Task: estimate the HSE06 result for Zn5Te4Se [Imm2].
Answer: calculated smallest direct band-gap energy E_g,dir 2.10 eV and calculated E_g^SOC 1.85 eV

Task: estimate the HSE06 result for Mg₃In₂S₆ [R3].
Answer: total magnetic moment per atom 0.0 Bohr magnetons per atom